Simulation summary

hexagonal La2O3 [P-3m1], Zr on La's site next to a vacancy of La by PBE0 (remark: the host may rearrange around Zr_La–v_La(+1); the host may rearrange around Zr_La–v_La(0)) -> (0/1+) CTL above the VBM 1.16 eV
ordered In0.5Ga0.5N [I-42d, No. 122], substitutional C impurity at the N site (C_N) by r2SCAN with HSE06 band edges -> (0/3+) CTL above the VBM 0.18 eV, (0/3+) CTL below the CBM 1.32 eV, (1−/0) CTL above the VBM 0.98 eV, (1−/0) CTL below the CBM 0.52 eV
Bi2W2O9 [Pbcn], O vacancy, site 8d at 0.25 0.01 0.41 by DFT-HSE06 (remark: further charges may be stable) -> (0/2+) CTL above the VBM 2.81 eV, (0/2+) CTL below the CBM 0.75 eV
2H-Se2W [P63/mmc, No. 194], Ru interstitial (Ru_i) by r2SCAN+rVV10 with HSE06 band edges -> (2−/1−) CTL above the VBM 1.21 eV, (2−/1−) CTL below the CBM 0.30 eV
ordered BeTe0.75Se0.25 [P-4m2, No. 115], Be self-interstitial (Be_i) by r2SCAN with HSE06 band edges (remark: further charges may be stable) -> (1+/2+) CTL above the VBM 1.36 eV, (1+/2+) CTL below the CBM 1.27 eV, (0/1+) CTL above the VBM 1.89 eV, (0/1+) CTL below the CBM 0.74 eV
BaP10 [Cmc21, No. 36], P vacancy defect (Vac_P), at (0, 0.45, 0.94), Wyckoff 4a by DFT-HSE06 (remark: further charges may be stable) -> (1−/1+) CTL above the VBM 1.26 eV, (1−/1+) CTL below the CBM 0.69 eV
BiO8P2Y [I-4m2, No. 119], substitutional Mg impurity at the Y site (Mg_Y) by DD-RSH-CAM (remark: further charges may be stable) -> (1−/0) CTL above the VBM 1.18 eV, (1−/0) CTL below the CBM 6.47 eV
Ca2O8Zr3 [C2/m, No. 12], O vacancy defect (Vac_O), 4i site at (0.4, 0, 0.57) by DFT-HSE06 (remark: further charges may be stable) -> (1+/2+) CTL above the VBM 3.60 eV, (1+/2+) CTL below the CBM 1.79 eV, (0/1+) CTL above the VBM 4.47 eV, (0/1+) CTL below the CBM 0.93 eV